| Compound | Space group | Case | Theory | Result |
|---|---|---|---|---|
| Sc2CoIn8 | P4/mmm | - | DFT (r2SCAN) | B_0 74 GPa |
| YIrAl2 | Cmcm | - | DFT (r2SCAN) | net spin moment 0.00 Bohr magnetons per atom |
| NaTlV2O4(PO4)2 | P-1 | - | hybrid DFT (HSE06) | calculated direct band gap 3.64 eV; crystallographic density D_x 3.72 g cm⁻³; energy relative to competing phases 24 meV/atom |
| ZnO (zinc oxide) | Immm | (100) facet | DFT (r2SCAN) | γ_surf 0.62 J/m^2 |